Computed values

crystal, case, theory, remark, thermochemical threshold energy at 0 K [eV]
dissociative ionization of gaseous GeH2I into GeH2 + I⁺ + 2 e⁻ by electron impact, -, r²SCAN-D4//ωB97X-D3(BJ), not checked against measurements, 12.48
gas-phase ion-pair formation e⁻ + EtOH → OEt⁺ (rearranged) + H⁻ + e⁻, parent molecule: ethanol, r²SCAN-D4//ωB97X-D3(BJ), not checked against measurements, 9.88
gas-phase dissociative electron attachment e⁻ + Ge(NMe2)3 → Ge(NMe2)2 + NMe2⁻, -, PBE0-D3(BJ)//ωB97X-D3(BJ), not checked against measurements, 0.66
gas-phase dissociative ionization e⁻ + 1-C4F8 → CF2CFCF2 + CF3⁺ + 2 e⁻, parent molecule: octafluoro-1-butene, ωB97M-V//ωB97X-D3(BJ), -, 12.65